DFT results

When ZnO:S (wurtzite, 8.33% of anion sites substituted) (Zn$_{48}$O$_{44}$S$_4$ supercell, zero stress) is calculated with DFT (LDA) (remark: not checked against measurements), the static dielectric constant perpendicular to c at fixed strain is 9.53 and the static dielectric tensor component ε$_{33}$ at fixed strain is 10.45.